1. Y5PtAu4 [P4/mmm]: r²SCAN avg. Bader charge (Y) 1.74 e, avg. Bader charge (Pt) -1.90 e, avg. Bader charge (Au) -1.70 e
2. Fe2ScB2C [No. 139]: r²SCAN Sc 3d electron count per atom (filled states) 1.7, Sc 3d-band center vs. E_F (occupied states) -3.06 eV, Fe 3d electron count per atom (filled states) 6.8, Fe 3d-band center vs. E_F (occupied states) -2.41 eV, B 2p electron count per atom (filled states) 2.7, B 2p-band center vs. E_F (occupied states) -4.46 eV
3. LaLi2IO6 [No. 148]: r²SCAN distance to the convex hull 0.0 meV/atom, cohesive energy 4.43 eV/atom, volumetric mass density 4.97 g/cm3, SOC-corrected formation energy -1.884 eV/atom
4. C19H16ClNO3 [No. 4]: r2SCAN+rVV10 effective mass of electrons 18.00 mₑ
5. CuTaVS4 [Imma]: r²SCAN elastic modulus c44 40.6 GPa, elastic modulus c55 43.6 GPa, elastic modulus c66 35.1 GPa
6. W6NbTa5 [No. 71]: r²SCAN calculated energy band gap 0.00 eV
7. Ni3FeGe [No. 15]: r²SCAN calculated energy band gap 0.00 eV
8. SnSr4N4 [No. 2]: r²SCAN hole mass m_h at 26 degrees from [1−10] 1.5 mₑ, hole mass m_h at 21 degrees from [11−1] 1.9 mₑ, hole mass m_h at 11 degrees from [1−11] 2.3 mₑ
9. FePd2Cu [I4/mmm]: r2SCAN+SOC magnetic anisotropy constant K -0.72 MJ/m³, magneto-crystalline anisotropy energy E_MCA -0.24 meV per magnetic atom, magnetic polarization J (spin only) 0.85 T
10. rhodium diarsenide [No. 58]: r²SCAN absorption cross section per unit volume of a small sphere in water from 400 to 700 nm 6.5 μm²/μm³, absorption cross section per unit volume of a small sphere in water from 700 to 1350 nm 3.2 μm²/μm³
11. Sn6Ag6Y [No. 71]: r²SCAN bare Drude plasma energy 4.62 eV, lowest principal unscreened plasma frequency 3.85 eV, lowest volume plasmon energy E_p 11.83 eV, localized surface plasmon resonance quality factor −ε_1/ε_2 at 633 nm 0.54, solar absorptance at zero transmittance 29 %, daylight transmittance of a 10 nm film 18 %
12. RhMnTe4 [No. 10]: r2SCAN+rVV10 Mn 3d electron count per atom (filled states) 5.5, Mn 3d-band center vs. E_F (occupied states) -3.39 eV, Rh 4d electron count per atom (filled states) 8.3, Rh 4d-band center vs. E_F (occupied states) -2.70 eV, Te 5s electron count per atom (filled states) 1.9, Te 5s-band center vs. E_F (occupied states) -11.46 eV
13. Ca11Sb10 [No. 139]: HSE calculated energy band gap 0.00 eV
14. CuRbH2 [No. 70]: HSE calculated energy band gap 2.49 eV
15. Ga2Pt2PdAc [No. 164]: r²SCAN density of states at the Fermi level 0.35 per eV per atom
16. Ac2NpO5 [C2/c]: r2SCAN+U average QTAIM atomic volume of Ac 22.8 Å3, average QTAIM atomic volume of Np 17.4 Å3, average QTAIM atomic volume of O 15.9 Å3
17. warwickite-type CoFeO4B: r2SCAN+U conduction-band density-of-states effective mass 5.9 mₑ, N_c at room temperature 3.6e+20 per cm³, energy separation to the next conduction band of the same spin 0.00 eV, separation between E_c↑ and E_c↓ 2.03 eV, effective mass of a hole (m*_h) 5.3 mₑ, m_dh* 6.1 mₑ
18. GaZn3Pt4Y2 [No. 115]: r²SCAN elastic modulus c11 147 GPa, elastic modulus c12 120 GPa, elastic modulus c13 128 GPa, elastic modulus c33 181 GPa, elastic modulus c44 29.2 GPa, elastic modulus c66 46.2 GPa
19. NbHgBr6 [No. 12]: r2SCAN+rVV10 effective hole mass m_h parallel to [101] 0.40 mₑ, effective hole mass m_h parallel to [10−1] 8.2 mₑ
20. Y6Ge2AsTe3 [No. 12]: r2SCAN+rVV10 density of states at the Fermi level 0.19 per eV per atom
21. Ga9Rh2Sr3 [No. 71]: r²SCAN calculated energy band gap 0.00 eV
22. Cr2MnK3Se6 [No. 12]: r²SCAN calculated E_g (insulating spin channel) 1.96 eV
23. zirconium molybdate [No. 164]: r²SCAN unsigned quadrupole coupling constant (QCC) of Mo 0.331 MHz, highest-frequency Mo NQR line 0.099 MHz
24. Ir2TiSc [No. 123]: r²SCAN average QTAIM atomic volume of Sc 9.8 Å3, average QTAIM atomic volume of Ti 8.6 Å3, average QTAIM atomic volume of Ir 22.4 Å3